First-principles data

Within r²SCAN, La5RhS4 (space group I4/m) is found to have an E_form of -2.07 eV per atom.

Interstitial H (H_{i}) in Cs6AgI5 (space group P-3m1) was studied in the study of a defect (r²SCAN+rVV10, against HSE06's band edges), where its mid-gap defect formation energy in the most favourable chemical-potential limit equals 1.29 eV and its formation energy of interstitial H⁺ with the Fermi level at the valence band maximum equals -0.16 eV.